{"compound": "TaNb5Ga2N2", "space_group": "Amm2", "method": "r2SCAN", "mean Nb–neighbor distance (2 nearest neighbors) [Å]": 2.201}